{"compound": "tetragonal RuZn4", "space_group": "I4/m, no. 87", "system": "(110) face, t_film = 8.8 Å", "method": "DFT (PBEsol)", "specific surface energy [J/m2]": 1.22}
{"compound": "tetragonal SrScPd2Al", "space_group": "I-4m2, no. 119", "system": "(100) face, t_film = 4.3 Å", "method": "HSE12s+SOC", "remark": "doubtful: it includes the strain energy of another functional's geometry", "specific surface energy [J/m2]": 1.00}
{"compound": "InGa2AsSb2", "space_group": "Cm", "system": "(010) surface, 8.6 Å film", "method": "PET-OMat-S (machine-learned potential)", "specific surface energy [J/m2]": 0.39}
{"compound": "MgAgBi", "space_group": "F-43m", "system": "(110) surface, 11.7 Å film", "method": "r2SCAN meta-GGA", "specific surface energy [J/m2]": 0.56}
{"compound": "orthorhombic CuZn3Ga", "space_group": "Cmcm, no. 63", "system": "(100) face, t_film = 8.6 Å", "method": "DFT (PBEsol)", "specific surface energy [J/m2]": 0.93}
{"compound": "RbMnVBr6", "space_group": "P312", "system": "(11-20) surface, 6.7 Å film", "method": "DFT (PBEsol)", "specific surface energy [J/m2]": 0.12}
{"compound": "Au6AgIn2", "space_group": "P42/mnm", "system": "(100) surface, 8.9 Å film", "method": "HSE06 hybrid DFT", "remark": "doubtful: it includes the strain energy of another functional's geometry", "specific surface energy [J/m2]": 0.93}
{"compound": "tetragonal CaRuNiSi2", "space_group": "I-4m2, no. 119", "system": "(100) face, t_film = 7.9 Å", "method": "BEEF-vdW", "remark": "doubtful: it includes the strain energy of another functional's geometry", "specific surface energy [J/m2]": 1.68}
{"compound": "monoclinic Hf2N2O", "space_group": "P21/m, no. 11", "system": "(010) face, t_film = 5.1 Å", "method": "SevenNet-l3i5 (machine-learned potential)", "specific surface energy [J/m2]": 1.92}
{"compound": "monoclinic Ba2SiO4", "space_group": "P21/m, no. 11", "system": "(010) face, t_film = 11.4 Å", "method": "r2SCAN meta-GGA", "specific surface energy [J/m2]": 0.63}
{"compound": "orthorhombic Sc3Se", "space_group": "Cmcm, no. 63", "system": "(001) face, t_film = 4.2 Å", "method": "r²SCAN+D3(BJ)-ATM+SOC", "specific surface energy [J/m2]": 1.71}
{"compound": "cubic ZrCu2Ga", "space_group": "Fm-3m, no. 225", "system": "(110) face, t_film = 8.7 Å", "method": "HISS", "remark": "doubtful: it includes the strain energy of another functional's geometry", "specific surface energy [J/m2]": 1.78}